Computed values

At the r2SCAN level, ilmenite-type cadmium metastannate shows an energy of formation of -1.64 eV/atom.